Within DFT (PBE), In₂Ni₄MnSc in R3̄m (-1.5% biaxial strain in the (0001) plane) is found to have a perpendicular strain ε⊥ along the (0001) normal of 1.069 %.